Ru5Rh2Al7 in P2/m, No. 10, Cu_Rh defect, 1 out of 4 | HSE06 hybrid DFT (remark: doubtful: it includes the strain energy of another functional's geometry) | substitution energy: 1.28 eV
Zr4Co7Ge6 in Im-3m, Mn substituting for Zr, 25% Mn | DFT (PBEsol) | spin polarization near EF: 1.74 % | largest local spin magnetic moment μ_spin: 3.462 Bohr magnetons
LaRhPdSbAs in P4/nmm, No. 129, (1 0 0) slab, 4.5 Å thin film | DFT (PBEsol) | density of states within about 0.2 eV of the Fermi energy: 0.476 states/eV per atom
Mg2Zn3S4Se in I-4m2, (100) surface, 3.9 Å film | DFT (PBEsol) | ionization potential (IP): 6.11 eV
Co4PtNiAl2 in C2/m, No. 12, neutral Co_Al defect, periodic cell with 32 atoms | DFT (PBEsol) | density of states within about 0.4 eV of the Fermi energy: 1.114 states/eV per atom | spin polarization near EF: -54.32 % | total spin magnetic moment of the cell: 25.29 Bohr magnetons | largest local spin magnetic moment μ_spin: 1.586 Bohr magnetons
Fe6CoPd5 in Immm, No. 71 | r2SCAN meta-GGA | cell volume per atom: 13.4 Å3/atom
Mo2GaC in R3m, No. 160, (11-20) slab, 4.5 Å thin film | r2SCAN meta-GGA | work function φ: 4.09 eV
Ba6PdAg5 in Cmmm, No. 65, (1 0 0) slab, 8.4 Å thin film | N12 | work function φ: 2.08 eV
Hf4SSe6Te in Cm, No. 8, free-standing 2D crystal, 1-layer | rVV10 | calculated bandgap: 0.29 eV
Sn3Ge7Si6 in Cm, neutral Ge-on-Si antisite (site 6 of 6), 48-atom cell | rev-vdW-DF2 | calculated energy gap between occupied and unoccupied states: 0.000 eV
Zr3FeAl3Si2 in P-62m, No. 189, (10-10) slab, 5.7 Å thin film | DFT (PBEsol) | work function φ: 3.70 eV
MgSc2O in R3m, No. 160, (11-20) slab, 6.4 Å thin film | DFT-LDA | work function φ: 3.17 eV